Calculated properties

According to r2SCAN, Cu6Pt (space group R-3m) has a density of states within about 0.2 eV of the Fermi level of 0.291 states/eV per atom. According to PBEsol, Ge2Ir2LaMg (space group P-3m1) has a volume of 18.6 Å³/atom. At the r2SCAN level, the (001) facet of Al2V5 (space group C2/m) (film thickness 19.9 Å) shows a density of states within about 0.2 eV of the Fermi level of 1.095 states/eV per atom. According to r2SCAN+SOC, Mg2SiO4 (space group Cmc21) has a calculated widest gap near the Fermi level of 5.746 eV and a calculated gap between filled and empty levels of 5.746 eV. Experimentally, Mg2SiO4 (forsterite, Pnma) has a band gap of 8.7 eV (300 K, normal-incidence specular reflectance). According to MS-PBEl, CTi2 (space group P-62m) has a formation energy of -0.39 eV/atom. At the DD-RSH-CAM level, Al_V (q = 0) in AlO4V (space group Pnc2) (24-atom simulation cell) shows a calculated widest gap near the Fermi level of 2.860 eV, a calculated gap between filled and empty levels of 2.860 eV, a net spin moment of the cell of 2 μB and a largest spin moment on one atom of 0.706 μB. According to LDA, the (010) facet of Sc3SeTe (space group P21/m) (film thickness 3.9 Å) has a density of states within about 0.2 eV of the Fermi level of 1.226 states/eV per atom. According to PBEsol, the (010) facet of Bi2FeHfO6 (space group P21/c) (film thickness 9.0 Å) has an electron affinity of 3.81 eV. According to HSE06, a sheet of MnGeTe3 (space group R-3) (1 layer) has a work function of 5.31 eV. According to HSE06, the (010) facet of Mg3N4SnSr (space group Cm) (film thickness 3.4 Å) has an electron affinity of 2.69 eV. At the rMS-RPBEl level, Fe4Si2Zr (space group P42/mnm) (remark: doubtful: it includes the strain energy of another functional's geometry) shows a formation energy of -0.43 eV/atom. At the HSE06 level, the (100) facet of AlCsH2 (space group Cmcm) (film thickness 11.9 Å) shows a surface energy of 0.30 J/m2.